DFT results

compound; symmetry; method; G [GPa]; Young's modulus [GPa]
Zr6NiGa2; P-62m; r²SCAN; 54; 140